Simulation summary

At the HSE06 level, AgCu7 (P2/m) shows a calculated energy band gap of 0.0 eV.

According to PBEsol+SOC, Co2PdPtNi5 intermetallic (No. 8) has a calculated energy band gap of 0.0 eV.